Calculations on a (110)-oriented CaBa₂SeO₆ surface (Fm3̄m) (t_film = 11.5 Å) with r²SCAN yield an E_vac − E_VBM of 5.2 eV. Calculations on a two-dimensional crystal of Hf₃S₂SeTe₃ (R3) (1 ML) with optB88-vdW (remark: doubtful) yield an E_vac − E_VBM of 4.9 eV. Calculations on the (001) surface of α-cristobalite SiO2 (P41212) (5.3 Å film) with HSE yield an E_vac − E_VBM of 9.1 eV. Measurements on SiO2 (amorphous) find an ionisation energy of 9.4 eV. Calculations on a (111)-oriented Rb₂PoBr₆ surface (Fm3̄m) (t_film = 18.7 Å) with TASK yield an E_vac − E_VBM of 6.8 eV. Calculations on a (100)-oriented AlGa₃P₃As surface (Pmm2) (t_film = 9.7 Å) with SCAN+rVV10 yield an E_vac − E_VBM of 5.5 eV. With HSEsol, we obtain for a (112̄0)-oriented RhNaRb₂Cl₆ surface (P3̄m1) (t_film = 10.4 Å) an E_vac − E_VBM of 7.0 eV. Calculations on a (001) film of Pb2RuBiO6 (about 8 Å thick (on the ordered crystal's own axes), with Ba for the outermost Pb) with r²SCAN yield an E_vac − E_VBM of 2.7 eV. Calculations on a (101̄1)-oriented Ti₂Se₃ surface (R3̄c) (t_film = 10.3 Å) with r2SCAN+SOC yield an E_vac − E_VBM of 5.1 eV. Calculations on a (010)-oriented SnSrS₂ surface (Cm) (t_film = 11.7 Å) with DFT-LDA yield an E_vac − E_VBM of 4.2 eV. Calculations on the (010) surface of Sn2Ge3S2Se3 (Cm) (4.0 Å film) with HSE yield an E_vac − E_VBM of 5.3 eV. Calculations on the (100) surface of Ga5P3As2 (Imm2) (5.9 Å film) with GGA-PBEsol yield an E_vac − E_VBM of 5.2 eV. With BLYP+D3(BJ), we obtain for a (100)-oriented NaRbO surface (P4/nmm) (t_film = 6.1 Å) an E_vac − E_VBM of 1.9 eV. With r²SCAN, we obtain for substitutional vanadium on the Ti site in a sheet of titanium dibromide (TiBr₂) (25% V-doped) (remark: doubtful: the cells may be in different spin or electronic states, so their differences needn't come from the stated change) an E_vac − E_VBM of 4.3 eV. With r²SCAN, we obtain for a two-dimensional crystal of Au₂BrI (remark: doubtful) an E_vac − E_VBM of 5.0 eV. Calculations on the (100) surface of In2Al3N5 (C2) (10.9 Å film) with GGA-PBEsol yield an E_vac − E_VBM of 4.1 eV. Calculations on a (100)-oriented GaInSSe surface (Pmn2₁) (t_film = 5.8 Å) with DFT-LDA yield an E_vac − E_VBM of 5.7 eV. With GGA-PBEsol, we obtain for the (100) surface plane of bismuth phosphate (BiPO₄) (Cmcm) (t_film = 10.5 Å) an E_vac − E_VBM of 7.4 eV. Calculations on a (101̄0)-oriented KCs₂I₃ surface (P3̄m1) (t_film = 13.6 Å) with GGA-PBEsol yield an E_vac − E_VBM of 5.3 eV. Calculations on a (010)-oriented ZnMgTe₂ surface (Pna2₁) (t_film = 13.3 Å) with OFR2 yield an E_vac − E_VBM of 5.6 eV. Calculations on a sheet of TiHf2S6 (P-31m) (2 layers) with r2SCAN+rVV10 yield an E_vac − E_VBM of 6.5 eV. With r2SCAN+rVV10, we obtain for a (010)-oriented CuLaO₃ surface (Ama2) (t_film = 12.7 Å) an E_vac − E_VBM of 4.9 eV. With r²SCAN, we obtain for a (100)-oriented CeKSe₄ surface (P4/nbm) (t_film = 6.3 Å) an E_vac − E_VBM of 4.4 eV. With r2SCAN+D3(BJ), we obtain for a (010)-oriented Al₄InP₂As₃ surface (Cm) (t_film = 8.0 Å) an E_vac − E_VBM of 5.7 eV. With r²SCAN, we obtain for the (100) surface of RbO4Br (Pnma) (14.1 Å film) an E_vac − E_VBM of 7.2 eV.